With DFT-r2SCAN, we obtain for Rh2GaSi (space group P4/mmm) an occupation n_3p per Si atom of 2.6 and an occupied Si 3p band center relative to the Fermi level of -5.71 eV.
Calculations on C$_4$H$_{14}$N$_3$O$_{12}$S$_2$Tb (space group P$\bar{1}$, no. 2) with r2SCAN+rVV10 yield an occupation n_2p per N atom of 1.8, a nitrogen 2p band centre (filled states only, valence band top at zero) of -8.17 eV, an occupation n_1s per H atom of 0.6, a hydrogen 1s band centre (filled states only, valence band top at zero) of -5.13 eV, an occupation n_5d per Tb atom of 1.2 and a terbium 5d band centre (filled states only, valence band top at zero) of -4.28 eV.
Calculations on Ba$_2$Pt$_4$ZnSb$_3$ (space group P$\bar{4}$m2, no. 115) with DFT-r2SCAN yield an occupation n_5p per Ba atom of 6.0, an occupied Ba 5p band center relative to the Fermi level of -13.47 eV, an occupation n_5d per Pt atom of 9.2, an occupied Pt 5d band center relative to the Fermi level of -3.32 eV, an occupation n_3d per Zn atom of 10 and an occupied Zn 3d band center relative to the Fermi level of -7.40 eV.
Calculations on Sr2Au2SbAs (space group P-6m2) with r2SCAN+rVV10 yield an occupation n_5d per Au atom of 9.7, an occupied Au 5d band center relative to the Fermi level of -5.33 eV, an occupation n_5s per Sb atom of 1.7, an occupied Sb 5s band center relative to the Fermi level of -10.10 eV, an occupation n_5p per Sb atom of 4.4 and an occupied Sb 5p band center relative to the Fermi level of -3.18 eV.
With DFT-r2SCAN, we obtain for TiRh$_3$ (space group P6$_3$/mmc, no. 194) an occupation n_3d per Ti atom of 2.7, an occupied Ti 3d band center relative to the Fermi level of -2.45 eV, an occupation n_4d per Rh atom of 8.2 and an occupied Rh 4d band center relative to the Fermi level of -2.96 eV.
Calculations on La$_2$Rh$_5$GaB$_2$ (space group P4/mbm, no. 127) with DFT-r2SCAN yield an occupation n_5d per La atom of 2.2, an occupied La 5d band center relative to the Fermi level of -3.52 eV, an occupation n_4f per La atom of 0.3, an occupied La 4f band center relative to the Fermi level of -2.50 eV, an occupation n_4d per Rh atom of 8.2 and an occupied Rh 4d band center relative to the Fermi level of -2.84 eV.
Calculations on Pu2Tc2Ge2C (space group C2/m) with DFT-r2SCAN yield an occupation n_6d per Pu atom of 2.3, an occupation n_5f per Pu atom of 5.3, an occupied Pu 5f band center relative to the Fermi level of -1.10 eV, an occupation n_4d per Tc atom of 6.0, an occupied Tc 4d band center relative to the Fermi level of -2.66 eV and an occupation n_4s per Ge atom of 1.2.
With DFT-r2SCAN, we obtain for Y$_2$IrZn$_{16}$ (space group R3m, no. 160) an occupation n_4d per Y atom of 2.9, an occupied Y 4d band center relative to the Fermi level of -2.15 eV, an occupation n_5d per Ir atom of 8.6, an occupied Ir 5d band center relative to the Fermi level of -2.49 eV, an occupation n_3d per Zn atom of 10 and an occupied Zn 3d band center relative to the Fermi level of -7.72 eV.
With DFT-r2SCAN, we obtain for Pb2CmSbO6 (space group C2/c) an occupation n_6s per Pb atom of 1.8, a lead 6s band centre (filled states only, valence band top at zero) of -5.89 eV, an occupation n_6p per Pb atom of 0.9, a lead 6p band centre (filled states only, valence band top at zero) of -3.07 eV, a number of electrons in occupied 6d states per curium atom of 1.3 and an occupied Cm 6d band center relative to the VBM of -3.89 eV.
With DFT-r2SCAN, we obtain for Ba$_{12}$Au$_6$N (space group R$\bar{3}$, no. 148) an occupation n_5p per Ba atom of 6.0, an occupied Ba 5p band center relative to the Fermi level of -14.53 eV, an occupation n_5d per Au atom of 9.8, an occupied Au 5d band center relative to the Fermi level of -4.82 eV, an occupation n_2p per N atom of 4.8 and an occupied N 2p band center relative to the Fermi level of -2.19 eV.
Calculations on La4P2SeBr (space group P2/m) with r2SCAN+rVV10 yield an occupation n_5d per La atom of 2.1, an occupied La 5d band center relative to the Fermi level of -2.88 eV, an occupation n_4f per La atom of 0.2, an occupied La 4f band center relative to the Fermi level of -2.33 eV, an occupation n_3p per P atom of 3.7 and an occupied P 3p band center relative to the Fermi level of -2.82 eV.
Calculations on rhombohedral BaF₆Sn (space group No. 148) with DFT-r2SCAN yield an occupation n_2p per F atom of 5.7 and a fluorine 2p band centre (filled states only, valence band top at zero) of -1.14 eV.
Calculations on Ba$_2$Pd$_3$InSn$_4$ (space group P$\bar{4}$m2, no. 115) with DFT-r2SCAN yield an occupation n_5p per In atom of 2.2, an occupied In 5p band center relative to the Fermi level of -3.49 eV, an occupation n_5s per Sn atom of 1.5, an occupied Sn 5s band center relative to the Fermi level of -7.30 eV, an occupation n_5p per Sn atom of 3.0 and an occupied Sn 5p band center relative to the Fermi level of -2.53 eV.
Calculations on BaCeAuTeSe$_2$ (space group Cmcm, no. 63) with r2SCAN+rVV10 yield an occupation n_5p per Ba atom of 6.0, a barium 5p band centre (filled states only, valence band top at zero) of -13.86 eV, an occupation n_5d per Ce atom of 1.9, an occupation n_4f per Ce atom of 1.3, a cerium 4f band centre (filled states only, valence band top at zero) of -0.20 eV and an occupation n_5d per Au atom of 9.7.
Calculations on Mg$_2$MnN$_3$ (space group Cmc2$_1$, no. 36) with DFT-r2SCAN yield an occupation n_3d per Mn atom of 5.0, a manganese 3d band centre (filled states only, valence band top at zero) of -4.15 eV, an occupation n_2p per N atom of 4.5 and a nitrogen 2p band centre (filled states only, valence band top at zero) of -3.51 eV.
Calculations on Ba$_2$Sr$_8$Mg (space group P4/mmm, no. 123) with DFT-r2SCAN yield an occupation n_5p per Ba atom of 6.0 and an occupied Ba 5p band center relative to the Fermi level of -14.65 eV.
Calculations on SrRuO$_3$ (space group P6$_3$/mmc, no. 194) with DFT-r2SCAN yield an occupation n_4d per Ru atom of 5.9, an occupied Ru 4d band center relative to the Fermi level of -4.39 eV, an occupation n_2p per O atom of 5.0 and an occupied O 2p band center relative to the Fermi level of -4.57 eV.
With DFT-r2SCAN, we obtain for YbPdPb (space group P-62m) an occupation n_5d per Yb atom of 1.7, an occupied Yb 5d band center relative to the Fermi level of -3.41 eV, an occupation n_4f per Yb atom of 13.7, an occupied Yb 4f band center relative to the Fermi level of -0.28 eV, an occupation n_4d per Pd atom of 9.3 and an occupied Pd 4d band center relative to the Fermi level of -3.16 eV.
Calculations on YbBrCl$_2$ (space group C2/m, no. 12) with r2SCAN+rVV10 yield an occupation n_5d per Yb atom of 1.8, an occupation n_4f per Yb atom of 13.1, an ytterbium 4f band centre (filled states only, valence band top at zero) of -1.57 eV, an occupation n_4p per Br atom of 5.3, a bromine 4p band centre (filled states only, valence band top at zero) of -1.00 eV and an occupation n_3p per Cl atom of 5.4.
With DFT-r2SCAN, we obtain for CaZn$_{11}$Ge (space group C2/m, no. 12) an occupation n_3d per Zn atom of 10, an occupied Zn 3d band center relative to the Fermi level of -7.90 eV, an occupation n_4s per Ge atom of 1.8, an occupied Ge 4s band center relative to the Fermi level of -9.03 eV, an occupation n_4p per Ge atom of 4.0 and an occupied Ge 4p band center relative to the Fermi level of -4.02 eV.
Calculations on Ni$_2$Pd$_8$Cu (space group C2/m, no. 12) with DFT-r2SCAN yield an occupation n_3d per Ni atom of 8.6, an occupied Ni 3d band center relative to the Fermi level of -2.31 eV, an occupation n_4d per Pd atom of 9.3, an occupied Pd 4d band center relative to the Fermi level of -2.73 eV, an occupation n_3d per Cu atom of 9.8 and an occupied Cu 3d band center relative to the Fermi level of -2.03 eV.
With DFT-r2SCAN, we obtain for LaZrNi$_2$ (space group P4/mmm, no. 123) an occupation n_3d per Ni atom of 8.8 and an occupied Ni 3d band center relative to the Fermi level of -1.97 eV.
Calculations on Bi$_2$MoSbO$_8$ (space group Cmmm, no. 65) with r2SCAN+U yield an occupation n_5s per Sb atom of 0.8, an antimony 5s band centre (filled states only, valence band top at zero) of -8.81 eV, an occupation n_5p per Sb atom of 1.1, an antimony 5p band centre (filled states only, valence band top at zero) of -5.51 eV, an occupation n_2p per O atom of 5.0 and an oxygen 2p band centre (filled states only, valence band top at zero) of -3.50 eV.
With DFT-r2SCAN, we obtain for 6H-Ba₃NdRu₂O₉ an occupation n_5p per Ba atom of 5.9, a barium 5p band centre (filled states only, valence band top at zero) of -12.25 eV, an occupation n_5d per Nd atom of 1.4, a neodymium 5d band centre (filled states only, valence band top at zero) of -3.72 eV, an occupation n_4d per Ru atom of 5.7 and a ruthenium 4d band centre (filled states only, valence band top at zero) of -4.31 eV.
With r2SCAN+rVV10, we obtain for TlCoUSe3 (space group Cmcm) an occupation n_6s per Tl atom of 1.9, a thallium 6s band centre (filled states only, valence band top at zero) of -5.01 eV, an occupation n_6p per Tl atom of 0.9, an occupation n_3d per Co atom of 7.6, a cobalt 3d band centre (filled states only, valence band top at zero) of -2.01 eV and an occupation n_6d per U atom of 2.5.
With r2SCAN+rVV10, we obtain for K$_3$GdAt$_6$ (space group C2, no. 5) an occupation n_6p per At atom of 5.5 and an astatine 6p band centre (filled states only, valence band top at zero) of -0.99 eV.
Calculations on AgCuCr2O4 (space group P-6m2) with r2SCAN+U yield an occupation n_4d per Ag atom of 9.7, a silver 4d band centre (filled states only, valence band top at zero) of -4.11 eV, an occupation n_3d per Cu atom of 9.6, a copper 3d band centre (filled states only, valence band top at zero) of -1.53 eV, an occupation n_3d per Cr atom of 4.1 and a chromium 3d band centre (filled states only, valence band top at zero) of -2.94 eV.
Calculations on Fe$_3$Al$_2$Si$_3$ (space group P$\bar{1}$, no. 2) with DFT-r2SCAN yield an occupation n_3d per Fe atom of 7.2, an iron 3d band centre (filled states only, valence band top at zero) of -2.07 eV, an occupation n_3p per Al atom of 2.1, an aluminum 3p band centre (filled states only, valence band top at zero) of -4.89 eV, an occupation n_3p per Si atom of 2.8 and a silicon 3p band centre (filled states only, valence band top at zero) of -4.75 eV.
Calculations on Sr2Pd4AuSb3 (space group P-4m2) with DFT-r2SCAN yield an occupation n_4d per Pd atom of 9.4, an occupied Pd 4d band center relative to the Fermi level of -3.15 eV, an occupation n_5d per Au atom of 9.8, an occupied Au 5d band center relative to the Fermi level of -4.22 eV, an occupation n_5s per Sb atom of 1.7 and an occupied Sb 5s band center relative to the Fermi level of -9.82 eV.
With r2SCAN+rVV10, we obtain for orthorhombic Bi₂CuSnSe₅ (space group Cmc2₁) an occupation n_6s per Bi atom of 1.9, an occupied Bi 6s band center relative to the Fermi level of -11.15 eV, an occupation n_6p per Bi atom of 2.4, an occupation n_3d per Cu atom of 9.7, an occupied Cu 3d band center relative to the Fermi level of -2.25 eV and an occupation n_5s per Sn atom of 1.6.
Calculations on LaPd4Al6 (space group P-6m2) with DFT-r2SCAN yield an occupation n_5d per La atom of 2.2, an occupied La 5d band center relative to the Fermi level of -2.40 eV, an occupation n_4f per La atom of 0.2, an occupied La 4f band center relative to the Fermi level of -1.96 eV, an occupation n_4d per Pd atom of 9.3 and an occupied Pd 4d band center relative to the Fermi level of -3.92 eV.
With r2SCAN+rVV10, we obtain for C$_8$H$_3$B$_2$Br$_4$MnO$_3$ (space group P$\bar{1}$, no. 2) an occupation n_3d per Mn atom of 5.9, a manganese 3d band centre (filled states only, valence band top at zero) of -1.26 eV, an occupation n_1s per H atom of 0.7, a hydrogen 1s band centre (filled states only, valence band top at zero) of -6.26 eV, an occupation n_2p per B atom of 1.6 and a boron 2p band centre (filled states only, valence band top at zero) of -3.85 eV.